| crystal | space group | case | theory | remark | workfunction [eV] |
|---|---|---|---|---|---|
| Ir2TiScLa | #119 | (100) face, 8.5 Å thin film | HSE | - | 3.15 |
| TiF (titanium(I) fluoride) | - | O(F) defect in a sheet, 1 out of 18 | r²SCAN+SOC | doubtful | 4.49 |
| Ta4NbW | P4/mmm | (101) surface, 9.3 Å film | HSE | - | 3.85 |
| GaHfSc2 | #123 | (110) face, 9.0 Å thin film | HSE12s | - | 3.67 |